First-principles data

[HSE06 on r²SCAN geometries] amorphous In-Ga mixed oxide with a molar In-to-Ga ratio of 2:1, O atom (neighbours In at 2.06 Å (which has 3 O), In at 2.08 Å (5 O), In at 2.11 Å (5 O); 4.18 Å from the defect) at an O vacancy holding one H (charge 0; as H on metal; the missing O was bonded to 2 In and 1 Ga; nearest metals Ga at 1.9 Å, In at 2.2 Å, In at 2.3 Å, In at 3.4 Å and In at 3.5 Å) (remark: not checked against measurements; a learned potential made the glass; this form is never the stable one in HSE06): isotropic ¹⁷O hyperfine coupling = -59.0 MHz, principal ¹⁷O hyperfine value (smallest in size) = -42.5 MHz, principal ¹⁷O hyperfine value (middle in size) = -43.0 MHz, principal ¹⁷O hyperfine value (largest in size) = -91.7 MHz